Calculated properties

Within r2SCAN+rVV10, Li3Fr2Br5 (space group C2/m) is found to have an energy of formation of -1.83 eV/atom. TaBaF7 (space group P21/c) was studied in r2SCAN, where its energy of formation equals -3.79 eV/atom. YKB12 (space group Fm-3m) was studied in r2SCAN, where its energy of formation equals -0.36 eV/atom. Rb2NiOsO6 (space group P-3m1) was studied in r2SCAN+U, where its energy of formation equals -1.36 eV/atom. Within r2SCAN+U, RuNpCu2O8 (space group Cmmm) is found to have an energy of formation of -1.60 eV/atom. Within r2SCAN+rVV10, C16H14BrNO2 (space group P21) is found to have an energy of formation of -0.10 eV/atom. Within r2SCAN, Ni3Ta2B2 (space group Cmmm) is found to have an energy of formation of -0.48 eV/atom. Cs2NaSnSb2 (space group Ibam) was studied in r2SCAN+rVV10, where its energy of formation equals -0.54 eV/atom. Within r2SCAN, Mg2Au6ZnAl (space group P-1) is found to have an energy of formation of -0.36 eV/atom. AuTi4C3 (space group P63/mmc) was studied in r2SCAN, where its energy of formation equals -0.89 eV/atom. Within r2SCAN+U+rVV10, MnPbNa2Cl6 (space group R3) is found to have an energy of formation of -1.71 eV/atom. Within r2SCAN, LaYPt (space group P4/nmm) is found to have an energy of formation of -0.92 eV/atom. Within r2SCAN, AlRuLa (space group Pnma) is found to have an energy of formation of -0.51 eV/atom. Within r2SCAN, Hg3PF6 (space group P-31m) is found to have an energy of formation of -2.00 eV/atom. Rb2PbHg2Se4 (space group C2/m) was studied in r2SCAN+rVV10, where its energy of formation equals -0.77 eV/atom. AlBiTe3 (space group P21/m) was studied in r2SCAN+rVV10, where its energy of formation equals -0.30 eV/atom. Within r2SCAN, ZnPt3Mg4 (space group I4/mmm) is found to have an energy of formation of -0.72 eV/atom. Cu6NdO8Cl (space group Fm-3m) was studied in r2SCAN, where its energy of formation equals -1.21 eV/atom. microcline (AlKSi3O8) was studied in r2SCAN, where its energy of formation equals -3.05 eV/atom. Experimentally, it has a formation enthalpy of -3970.8 kJ/mol (microcline, 298 K, from the elements, adjusted for consistency with phase equilibria). Within r2SCAN, Au2CuPt (space group P4/mmm) is found to have an energy of formation of -0.04 eV/atom. Within r2SCAN, V4Ti2Ge3C3 (space group C2/c) is found to have an energy of formation of -0.65 eV/atom. BiB2O4(OH) (space group P31) was studied in r2SCAN, where its energy of formation equals -2.00 eV/atom. Within r2SCAN, Mn2TiZr (space group P4/mmm) is found to have an energy of formation of -0.06 eV/atom. Hg2AgLiBr6 (space group R-3) was studied in r2SCAN+rVV10, where its energy of formation equals -0.73 eV/atom. Within r2SCAN, CsSeO3F (space group P21/c) is found to have an energy of formation of -1.44 eV/atom. Within r2SCAN+rVV10, NbP2Se8 (space group P-4n2) is found to have an energy of formation of -0.33 eV/atom. Rh2CoCr (space group I4/mmm) was studied in r2SCAN, where its energy of formation equals -0.07 eV/atom. Co2TiMg3 (space group Fd-3m) was studied in r2SCAN, where its energy of formation equals -0.04 eV/atom. Within r2SCAN, ReB2-type WB2 (space group P63/mmc) is found to have an energy of formation of -0.37 eV/atom. Ba2Mg(BO3)2 (space group R-3m) was studied in r2SCAN, where its energy of formation equals -3.02 eV/atom. GaCr2V3 (space group P4/mmm) was studied in r2SCAN, where its energy of formation equals -0.10 eV/atom. Rh3Ni3Sc2 (space group Pmmm) was studied in r2SCAN, where its energy of formation equals -0.51 eV/atom.